DFT results

[GGA-PBEsol] LaPtGe3 (space group P2/m, monoclinic), (1 0 0) face, 17.0 Å film: surface energy per unit area = 1.18 J m⁻²
[HISS] Rb2NiS2 (space group Immm, orthorhombic), (1 0 0) face, 10.3 Å film (remark: doubtful: it includes the strain energy of another functional's geometry): surface energy per unit area = 0.82 J m⁻²
[SevenNet-0 (machine-learned potential)] ZrAgAl (space group P-6m2), (11-20) surface, 6.7 Å film: surface energy per unit area = 1.35 J m⁻²
[GGA-PBEsol] CsCo2S2 (space group I4/mmm, tetragonal), (1 0 0) face, 3.7 Å film: surface energy per unit area = 0.68 J m⁻²
[AM05] CoNiCu3 (space group R3m, rhombohedral), (11-20) face, 5.0 Å film (remark: doubtful: it includes the strain energy of another functional's geometry): surface energy per unit area = 2.61 J m⁻²
[r²SCAN] KCuSe (space group P6_3/mmc, hexagonal), (11-20) face, 4.1 Å film: surface energy per unit area = 0.35 J m⁻²
[r²SCAN] Cs2Cd2OSe2 (space group C2/m, monoclinic), (0 1 0) face, 8.7 Å film: surface energy per unit area = 0.40 J m⁻²
[HSEsol] TiSn2 (space group Fddd), (010) surface, 9.7 Å film (remark: doubtful: it includes the strain energy of another functional's geometry): surface energy per unit area = 1.10 J m⁻²
[PET-OMat-S (machine-learned potential)] Ir3Ge (space group I4/mcm, tetragonal), (1 0 1) face, 6.6 Å film: surface energy per unit area = 1.75 J m⁻²
[HISS] Cd2HgS2Te (space group Imm2, orthorhombic), (1 0 0) face, 12.9 Å film (remark: doubtful: it includes the strain energy of another functional's geometry): surface energy per unit area = 0.29 J m⁻²
[GGA-PBEsol] Mg5VO6 (space group C2/m, monoclinic), (0 1 0) face, 9.0 Å film (remark: doubtful): surface energy per unit area = 1.94 J m⁻²
[GGA-PBEsol] LaIrAl (space group P-62m), (10-10) surface, 6.1 Å film: surface energy per unit area = 1.25 J m⁻²
[PET-OMat-S+D3(BJ) (machine-learned potential)] Li4BaBi2 (space group R-3m), (11-20) surface, 12.1 Å film: surface energy per unit area = 0.76 J m⁻²
[PET-MAD-S 1.6 (machine-learned potential)] MgCN2 (space group Pnma), (010) surface, 6.5 Å film: surface energy per unit area = 0.71 J m⁻²
[MACE-MPA-0 (machine-learned potential)] Au2Cu8Ge (space group C2/m, monoclinic), (1 0 0) face, 12.6 Å film: surface energy per unit area = 0.92 J m⁻²
[r²SCAN] MgLa2Al (space group P4/mmm), (110) surface, 8.0 Å film: surface energy per unit area = 0.86 J m⁻²
[r²SCAN] Ta2WMo (space group P4mm), (110) surface, 6.8 Å film: surface energy per unit area = 3.07 J m⁻²
[r²SCAN] Cu2HfP2 (space group P-3m1, trigonal), (0001) face, 12.1 Å film: surface energy per unit area = 0.69 J m⁻²
[r²SCAN] RhNi4Al5 (space group P4/mmm, tetragonal), (1 1 0) face, 4.1 Å film: surface energy per unit area = 1.88 J m⁻²
[HSE06] Ca2RuGa3 (space group P63/mmc), (10-10) surface, 4.7 Å film (remark: doubtful: it includes the strain energy of another functional's geometry): surface energy per unit area = 0.86 J m⁻²
[r2SCAN+rVV10] FeSeS (space group P2_13, cubic), (0 0 1) face, 13.8 Å film: surface energy per unit area = 1.31 J m⁻²
[HSE06] IrRh3 (space group Pmmm, orthorhombic), (1 1 0) face, 8.8 Å film (remark: doubtful: it includes the strain energy of another functional's geometry): surface energy per unit area = 2.42 J m⁻²
[EAM (force field)] MgAg2Cu (space group Fm-3m, cubic), (1 1 0) face, 8.9 Å film: surface energy per unit area = 0.71 J m⁻²
[r²SCAN] CoCu2Al8 (space group C2/m, monoclinic), (0 0 1) face, 5.0 Å film: surface energy per unit area = 1.11 J m⁻²